DFT results

Al₁₂Mo₂WTi [P1̄] by revTPSS (remark: doubtful: it includes the strain energy of another functional's geometry) => mixing enthalpy with respect to C2/m TiMoAl₆ and C2/m WMoAl₆ -14.51 meV atom⁻¹